DFT results

With a learned potential, quasi-harmonic to first order, on a structure that the potential relaxed and DFT didn't, we obtain for spinel Ni2GeO4 a direction-averaged linear CTE at 300 K (MLIP) of 5.6 10⁻⁶/K, an average linear CTE (300–1000 K, MLIP) of 7.1 10⁻⁶/K, a MLIP-predicted mode-averaged Gruneisen parameter at T = 300 K of 1.14, a constant-volume temperature derivative of pressure at 300 K from a machine-learned force field of 3.51 MPa/K, a MLIP-predicted coefficient of thermal expansion αa at 300 K of 5.6 10⁻⁶/K and a linear thermal expansion coefficient along the b axis at 300 K from a machine-learned potential of 5.6 10⁻⁶/K.